DFT results

K2PbSnO4 (space group P-6m2) was studied in r2SCAN, where its mean electron mass equals 0.65 electron masses.
Within vdW-DF-C09, monoclinic CdMgCl2 (space group C2/m) is found to have an energy of formation of -1.52 eV per atom.
Within r2SCAN, D1a Ni4Mo (-0.75% strain applied along the [110] axis) is found to have a density of states within about 0.2 eV of the Fermi level of 0.984 states/eV per atom, an energy relative to the unstrained cell of 0.510 meV/atom and a uniaxial stress, positive in tension of -1.672 GPa.
Within AM05, Cd3MnTe4 (space group R3m) is found to have a hole mass (harmonic mean over directions) of 0.234 m_e and a largest spin moment on one atom of 4.486 μB.
Within HSE06+D3, triclinic C10H16N2Se2 (space group P-1) (at 1 GPa) is found to have a lattice constant a of 5.716 Å, a lattice constant b of 7.790 Å, a lattice constant c of 7.074 Å, a density of 1.831 g/cm³, a mean distance to the nearest neighbour of 1.154 Å and a mean distance from the Se site to its first shell of neighbours of 1.899 Å.
Within r2SCAN, tetragonal PuSbTe (space group P4/nmm) is found to have a volume of 29.0 Å³ per atom.
Within PBEsol, a two-dimensional crystal of NbS2 is found to have a density of states within about 0.2 eV of the Fermi level of 0.611 states/eV per atom.
orthorhombic Al2Ga3V3 (space group Pmmm) was studied in r2SCAN, where its energy of formation equals -0.21 eV per atom.
Ti8Fe6CoIr (space group I4/mmm) was studied in r2SCAN (remark: doubtful), where its net moment equals 0.13 μB per atom.
Within r2SCAN, rhombohedral Ga6InAs7 (space group R3) is found to have a hole mass (harmonic mean over directions) of 0.106 m_e.
Within vdW-DF-cx, Ca2RuRhO6 (space group C2/m) is found to have a volume of 11.1 Å³ per atom.
rhombohedral Co9ZrHf2 (space group R-3m) was studied in rMS-RPBEl (remark: doubtful: it includes the strain energy of another functional's geometry), where its energy of formation equals -0.23 eV per atom.